Simulation summary

## LaCuSn3 [I4mm]
rMS-RPBEl results
DOS within ~0.2 eV of EF: 0.462 states/eV per atom

## In3Al2P3Sb2 [R3m]
SevenNet-0 (machine-learned potential) results
lowest optical-branch frequency at the BZ center (negative for an imaginary mode): 27.24 cm⁻¹

## HfTiSi2O8 [C222]
r2SCAN meta-GGA results
unit-cell edge length a: 5.166 angstrom
b-axis lattice constant: 9.538 angstrom
c: 5.172 angstrom
D_calc: 5.350 g cm⁻³
average nearest-neighbor distance: 1.811 angstrom
d_min(Hf–first shell): 1.994 angstrom

## Ba4SeTe3 [Cmmm], +1.6% biaxial strain in the (001) plane
DFT (PBEsol) results
remark: without LO-TO splitting
top zone-centre optical mode: 120 cm⁻¹